crystal  case  functional  remark  result
surface reaction CH3CCH(ads) → CH3CC(ads) + H(ads) on C49-TiSi2(021) with Si termination (lattice parameters a < c < b)  -  RPBE//rev-vdW-DF2  -  reaction barrier measured from the adsorbed reactant 0.63 eV; transition-state energy referenced to the vapor-phase reactant -0.77 eV
beta-N4Si3  silicon–nitrogen divacancy (VSi–VN), on the N site with 3 Si neighbours at a mean 1.73 Å, net spin 1 μB at charge 0 and 0 μB at charge -1, in a metastable form at charge -1  HISS  such values missed their lab check  spectral width of the emission at T = 0 K (e⁻ capture, initial q = 0) 0.66 eV; emission FWHM at 0 K for hole capture in charge state -1 0.60 eV
dried amorphous SiO2, with strained, exposed Si and 1.4 free OH per nm²  N atom (in C8H24N4Ta; bonded to 2 C and Ta; accepting an H bond from O; one of 4 alike) of reacted Ta(NMe2)5 (split into C8H24N4Ta (on O) and C2H6N (on Si)), coverage 0.69 per nm²  HSE06 ΔSCF on r2SCAN+rVV10 geometries  its lab check passed, but had no case like this; one small patch, and a learned potential made the glass; the surface is metastable, as it has a lower form; other products may be lower  BE(N 1s) relative to E_vac of the surface prior to adsorption (single-line experimental calibration) 403.54 eV
amorphous In-Ga-Zn-O (In:Ga:Zn = 5:1:6)  Ga atom (bonded to 4 O; 3.98 Å from the defect) at an O vacancy holding two H (charge +2; as one H on metal and a hydroxyl; the missing O was bonded to 2 In and 1 Ga; nearest metals Ga at 1.7 Å, In at 2.1 Å, Zn at 3.2 Å, In at 3.3 Å and Zn at 3.4 Å)  r2SCAN  such values missed their lab check; a learned potential made the glass  ⁷¹Ga quadrupolar coupling constant C_Q -12.7 MHz; ηQ 0.70